DFT results

DFT-r2SCAN predicts that Ti at the Σ9 (114)[1-10] symmetric tilt grain boundary in bcc Mo (substitutional solute on the Mo site, 4.75 atoms nm⁻²) has a shortest Ti-Mo distance of 2.68 Å, a Bader charge of the Ti solute of 1.31 e and an expansion normal to the boundary, relative to the clean one of 0.04 Å.